DFT results

| crystal | case | theory | remark | result |
|---|---|---|---|---|
| amorphous WO3 with 4.1 OH per nm² (a model of tungsten's native oxide), carrying the product of O-H* + Ru(EtCp)(NC4H4) → O-Ru(EtCp)* + pyrrole | reaction Ru(EtCp)* + H2 → RuH(EtCp)* + H* (with that H on an atom that held the fragment), 1.46 nm² cell | r2SCAN+rVV10 | one patch of a glass that a learned potential made; the reference surface relaxed to a lower form | product-state length of the newly formed H–O bond 0.97 Å; product-state length of the newly formed Ru–H bond 1.60 Å |
| model Ru native oxide: disordered RuO$_2$ overlayer on Ru(0001), 3.8 OH per nm² | reaction O-H* + MoO2Br2 → O-MoOBr2(OH)*, 1.57 nm² cell | r2SCAN+rVV10 | one patch of a glass that a learned potential made; other bonds change too | product-state length of the newly formed H–O bond 0.99 Å; product-state length of the newly formed Mo–O bond 1.91 Å |
| amorphous Al$_2$O$_3$ with 7.2 OH per nm², carrying the product of O-H* + MoO$_2$Br$_2$ → O-MoO$_2$Br* + HBr | reaction MoO2Br* + H2 → MoHOBr(OH)*, 1.11 nm² cell | r2SCAN+rVV10 | one patch of a glass that a learned potential made; the slab has a lower form | product-state length of the newly formed H–O bond 1.02 Å; product-state length of the newly formed Mo–H bond 1.69 Å |
| amorphous MoO3 with 4.1 OH per nm² (a model of molybdenum's native oxide), carrying the product of Ru(chd)(CO)3 → Ru(chd)(CO)2* + CO | reaction Ru(chd)(CO)2* + H2 → RuH(chd)(CO)2* + H* (with that H on an atom that held the fragment), 1.46 nm² cell | r2SCAN+rVV10 | one patch of a glass that a learned potential made; the precursor's own reaction is doubtful | product-state length of the newly formed H–O bond 0.97 Å; product-state length of the newly formed Ru–H bond 1.61 Å |
| SiOCH, modeled as methylated amorphous SiO$_2$ with 2.8 Si-CH$_3$ and 1.4 OH per nm² | reaction C3H9Si* + HNMe2 → C5H15NSi + H* (HNMe2 = dimethylamine) at a full inhibitor layer of (dimethylamino)trimethylsilane (bound by SiMe3(NMe2) + H* → SiC3H9* + C2H7N; 0.7 per nm²), 1.45 nm² cell | r2SCAN+rVV10 | one patch of a glass that a learned potential made; the slab may have a lower form | product-state length of the newly formed H–O bond 0.96 Å |